DFT results

We ran transition-state theory on rev-vdW-DF2//r2SCAN+rVV10 (no better than guessing on published processes) on the initial uptake of trimethylaluminium with no inhibitor on clean Co(0001) surface versus an a-SiO2 surface with 4.1 OH groups per nm² (precursor partial pressure 10 Pa) (remark: this method missed its lab check on sticking probabilities; first steps on ideal surfaces, not a film's selectivity; one patch of a glass that a learned potential made; the slab has a lower form; this approach missed its lab check on selectivity; uptake on Co(0001) may be too high) and found that its log10 of the uptake rate ratio of Co(0001) to SiO2 at 150 °C is 0.0.